{"compound": "Cd2Y2KCsN4", "space_group": "I-42m", "method": "PW91", "remark": "doubtful: the gap is so narrow that the bands may be inverted", "conduction-band effective mass [m₀]": 0.24}
{"compound": "Ga2AsSb", "space_group": "P3m1", "system": "neutral Ga self-interstitial, 36-atom cell", "method": "optB88-vdW", "DOS within ~0.4 eV of EF [states/eV per atom]": 0.177}
{"compound": "CrLiSSe", "space_group": "R3m", "method": "PBE", "unit-cell parameter a [angstrom]": 3.608, "cell parameter along the c axis [angstrom]": 18.39, "density [g/cm3]": 4.085, "avg. NN distance rNN [angstrom]": 2.500, "separation of the closest pair of atoms [angstrom]": 2.450}
{"compound": "VNbCN", "space_group": "P3m1", "system": "(11-20) surface, 5.8 Å film", "method": "SevenNet-0 (machine-learned potential)", "E_surf [J/m²]": 2.0}
{"compound": "InScN2", "space_group": "R-3m", "system": "(11-20) surface plane, 6.5 Å film", "method": "PBE", "electron affinity χ [eV]": 3.9}
{"compound": "Hg6SeTe5", "space_group": "P3m1", "method": "PBEsol", "unit-cell parameter a [angstrom]": 4.573, "cell parameter along the c axis [angstrom]": 22.38}
{"compound": "TiHf2S6", "system": "free-standing 2D crystal", "method": "PBE", "ionization energy [eV]": 6.2}
{"compound": "ThSiO4", "space_group": "I41/amd", "system": "(110) surface plane, 5.0 Å film", "method": "r²SCAN+SOC", "ionization energy [eV]": 7.1}
{"compound": "MoWGeSi3", "space_group": "Amm2", "method": "SevenNet-0 (machine-learned potential)", "ΔEf [eV/atom]": -0.4}
{"compound": "SnSiGe2S4Se4", "space_group": "Pm", "system": "neutral S-site vacancy (next to 1 Ge and 2 Si), 24-atom cell, from the pure elements", "method": "r²SCAN+D3(BJ)", "E_form [eV]": 1.3}
{"compound": "VCoSi", "space_group": "F-43m", "system": "(110) surface, 11.4 Å film", "method": "r2SCAN", "remark": "doubtful: the gap is so narrow that the bands may be crossed or inverted", "calculated Eg^dir [eV]": 0.073}
{"compound": "CoMnS2", "space_group": "P-3m1", "system": "(10-10) surface plane, 5.7 Å film", "method": "PBE", "remark": "doubtful: it includes the strain energy of another functional's geometry", "E_surf [J/m²]": 0.5}